Computed values

When GaSc₅N₆ (P-6m2) is calculated with DFT (PBEsol), the electron effective mass m* is 0.51 m0.
When ScAlN₂ (P-6m2) is calculated with DFT (r2SCAN), the electron effective mass m* is 0.58 m0.